Computed values

According to r²SCAN, AuCuIrMg₃Y₃ (space group No. 174) has a R(450 nm) of 55 %, a R(550 nm) of 59 %, a R(633 nm) of 61 % and a R(650 nm) of 61 %.
At the r²SCAN level, AlNi₆Mo (space group No. 123) shows an ε1 at 633 nm of -9.9 and an imaginary part of the dielectric function at 633 nm of 37.
At the r²SCAN level, CuLa₄O₇ (space group No. 12) shows a number of electrons in occupied 2p states per O atom of 4.8 and an oxygen 2p band centre (filled states only, valence band top at zero) of -2.45 eV.
At the r²SCAN level, NbCa₃O₆ (space group No. 14) shows a heat of formation of -2.97 eV/atom.